First-principles data

compound, space group, theory, result
Co3PtPdNi7, Pmmm, EAM (force field), GH 66.08 GPa; Young's modulus E in the Hill approximation 176.7 GPa; Hill-averaged Poisson ratio 0.337; longitudinal sound speed in the polycrystalline material 5.033 km/s; transverse sound velocity vt of the polycrystalline aggregate 2.495 km/s; Debye temperature derived from elastic moduli 368.4 K
tetragonal LaPtPb2Si, I4mm, PET-OMat-S (machine-learned potential), GH 18.28 GPa; Young's modulus E in the Hill approximation 50.49 GPa; elastic constant C11 91.62 GPa; elastic constant C12 56.84 GPa; elastic constant C13 61.98 GPa; elastic constant C33 89.59 GPa
rhombohedral LuCr2AlO6, R3, MACE-MPA-0+D3(BJ) (machine-learned potential), GH 89.10 GPa; Young's modulus E in the Hill approximation 234.3 GPa; elastic constant C11 333.9 GPa; elastic constant C12 172.1 GPa; elastic constant C13 147.3 GPa; elastic constant C33 303.7 GPa
orthorhombic Al3Co, Immm, MACE-MPA-0 (machine-learned potential), GH 59.35 GPa; Young's modulus E in the Hill approximation 150.9 GPa; Hill-averaged Poisson ratio 0.271; longitudinal sound speed in the polycrystalline material 7.001 km/s; transverse sound velocity vt of the polycrystalline aggregate 3.924 km/s; Debye temperature derived from elastic moduli 526.5 K
tetragonal Fe4IrCoGe2, P-4m2, MACE-MPA-0 (machine-learned potential), GH 68.99 GPa; Young's modulus E in the Hill approximation 186.0 GPa; elastic constant C11 323.5 GPa; elastic constant C12 104.8 GPa; elastic constant C13 181.0 GPa; elastic constant C33 253.3 GPa
cubic LaPt3, Pm-3m, PET-OMat-S (machine-learned potential), GH 43.66 GPa; Young's modulus E in the Hill approximation 118.1 GPa; elastic constant C11 186.3 GPa; elastic constant C12 107.5 GPa; elastic constant C44 46.75 GPa; Hill-averaged Poisson ratio 0.353
cubic Tl3PoF, Pm-3m, PBEsol, GH 13.65 GPa; Young's modulus E in the Hill approximation 36.01 GPa; elastic constant C11 63.43 GPa; elastic constant C12 18.07 GPa; elastic constant C44 9.59 GPa; Hill-averaged Poisson ratio 0.319
tetragonal CsAgCdS2, I-4m2, SevenNet-0 (machine-learned potential), GH 9.55 GPa; Young's modulus E in the Hill approximation 24.82 GPa; elastic constant C11 43.69 GPa; elastic constant C12 10.87 GPa; elastic constant C13 12.55 GPa; elastic constant C33 28.97 GPa
trigonal BaGe2Te3, P-3m1, PET-MAD-S 1.6 (machine-learned potential), GH 25.46 GPa; Young's modulus E in the Hill approximation 63.34 GPa; elastic constant C11 70.79 GPa; elastic constant C12 16.04 GPa; elastic constant C13 32.69 GPa; elastic constant C33 69.53 GPa
trigonal Co5Ru4Ni, P3m1, MACE-MPA-0 (machine-learned potential), GH 116.5 GPa; Young's modulus E in the Hill approximation 296.7 GPa; elastic constant C11 400.5 GPa; elastic constant C12 153.2 GPa; elastic constant C13 115.1 GPa; elastic constant C33 401.0 GPa
Hg6SSe2Te3, Pmm2, Stillinger-Weber (force field), GH 15.98 GPa; Young's modulus E in the Hill approximation 43.14 GPa; Hill-averaged Poisson ratio 0.350; longitudinal sound speed in the polycrystalline material 2.918 km/s; transverse sound velocity vt of the polycrystalline aggregate 1.402 km/s; Debye temperature derived from elastic moduli 150.6 K
Ga4As3P, P-43m, GFN1-xTB (tight binding), GH 28.94 GPa; Young's modulus E in the Hill approximation 74.86 GPa; elastic constant C11 88.62 GPa; elastic constant C12 46.22 GPa; elastic constant C44 35.65 GPa; Hill-averaged Poisson ratio 0.293